Simulation summary

| crystal | space group | case | functional | remark | result |
|---|---|---|---|---|---|
| SrRuP | P4/nmm | - | vdW-DF3-opt2 | - | density of states within about 0.4 eV of the Fermi level 0.531 states/eV per atom |
| LaRhAsF(101) | P4/nmm | 3.6 Å film | HSE12s | - | ionization potential 3.91 eV |
| TiTa2NbC4 | P4mm | Zr_Ta (site 1 of 2), 1 in 8 | PBEsol | - | density of states within about 0.4 eV of the Fermi level 0.310 states/eV per atom |
| Ca2BiF | P4/nmm | - | HSE06 | - | lattice constant a 4.698 Å; lattice constant c 8.861 Å; density 5.233 g/cm³; mean distance to the nearest neighbour 2.611 Å; shortest distance between two atoms 2.370 Å |
| Ta3WMo2(101) | P4/mmm | 9.1 Å film | HISS | doubtful: it includes the strain energy of another functional's geometry | surface energy 3.56 J/m² |
| Yb2RuH6 | Fm-3m | neutral V_Yb, 36-atom cell | PBEsol | 4f levels left out; 4f moments left out | net spin moment of the cell 2 μB; largest spin moment on one atom 0.383 μB |
| IrCuAl2 | Cmme | Cd_Al (12-fold site), 1 in 24 | LDA | - | density of states within about 0.4 eV of the Fermi level 0.064 states/eV per atom |
| beta-Y2Si2O7 | - | Fe_Si, 1 in 6 | PBEsol | - | net spin moment of the cell 4 μB; largest spin moment on one atom 2.834 μB |
| HfTaVSi6 | P2 | As_Si (next to 1 Hf, 5 Si, 1 Ta and 3 V), 1 in 24 | PBEsol | - | density of states within about 0.4 eV of the Fermi level 0.304 states/eV per atom |
| SnGe3SeTe3 | Pm | neutral Se_Te (site 1 of 3), 32-atom cell, from the pure elements | LDA | doubtful: it includes the strain energy of another functional's geometry | formation energy -0.08 eV |
| MgRuAs | Pnma | Al substituting for As, 1 in 8 | r2SCAN | - | density of states within about 0.4 eV of the Fermi level 0.420 states/eV per atom |
| Mg2CdZn2O5 | R-3m | neutral Cd_Mg, 40-atom cell, from the pure elements | r2SCAN | doubtful | formation energy 4.05 eV |
| LaNiCuGa(11-20) | R3m | 8.4 Å film | HSE06 | - | computed band gap 0.00 eV |
| Ti4AuSiN2 | P-6m2 | neutral Si_Au, 32-atom cell, from the pure elements | PET-OMat-S (machine-learned potential) | - | formation energy -0.09 eV |
| AsSe2 | C2/m | 2D sheet, 5 layers | r²SCAN+D3(BJ) | - | cleavage energy 0.37 J/m² |
| RuRh2Pd(11-20) | R-3m | 6.7 Å film | PBEsol | - | work function 4.61 eV |
| IrCo2Al | P4/mmm | (110) surface, 9.2 Å film | PBEsol | - | surface energy 2.73 J/m² |
| SrRuSn3 | I4mm | - | r2SCAN | doubtful: a reported test of magnetic order or of stability may not show what is said of it | density of states within about 0.4 eV of the Fermi level 0.604 states/eV per atom |
| K2NiO2(110) | I4/mmm | 5.5 Å film | LDA+U | - | ionization potential 4.17 eV |
| BaPbHfZrO6 | F-43m | - | r2SCAN | - | mean electron effective mass 0.39 electron masses |
| BaRuZnP(100) | P4/nmm | 5.9 Å film | HSE06 | - | work function 3.09 eV |
| InGaAsSb | P3m1 | - | PBEsol | - | lattice constant a 4.301 Å; lattice constant c 7.090 Å; density 5.574 g/cm³; mean distance to the nearest neighbour 2.553 Å; shortest distance between two atoms 2.465 Å |
| D03 Fe3Si | - | Pd_Fe (next to 8 Fe), 4.17% Pd | r2SCAN | - | density of states within about 0.4 eV of the Fermi level 0.712 states/eV per atom; spin polarisation near the Fermi level -49.65 %; net spin moment of the cell 52.23 μB; largest spin moment on one atom 2.707 μB |
| NbMnPt14 | P4/mmm | neutral V_Pt (site 2 of 5), 32-atom cell | r2SCAN | - | mean outward shift of the defect site's first shell of neighbours -0.042 Å; largest shift of a host atom 0.073 Å |